## SiH2(NEt2)2 adsorbed on amorphous SiO2 with 4.1 OH per nm², molecular adsorption, coverage 0.69 nm⁻²
r2SCAN+rVV10 results
remark: this method missed its lab check; one small patch, and a learned potential made the glass; the surface is metastable, as it has a lower form
adsorption energy (negative if bound): -1.17 eV